First-principles data

Compound, Case, Theory, Remark, Result
adsorbate-free Cu (100) facet, "B atom (bonded to 3 Cl, and to 2 Cu of the surface) of intact adsorbed BCl3, at a coverage of 0.99/nm²", r2SCAN ΔSCF on r2SCAN+rVV10 geometries, "its lab check passed, but had no case like this", "B 1s BE (vs. E_F, one-point calibration to experiment) 191.25 eV"
AlN(101̄0) with one OH adsorbed at each top-layer Al site and one H at each top-layer N site, "B atom (bonded to 3 Cl, and to O of the surface) of intact adsorbed BCl3, at a coverage of 1.08/nm²", PBEsol ΔSCF on r2SCAN+rVV10 geometries, "its lab check passed, but had no case like this; the surface is metastable, as it has a lower form; a bond of the surface opens", "B 1s binding energy (referenced to the vacuum level of the adsorbate-free surface, calibrated to one measured line) 197.04 eV"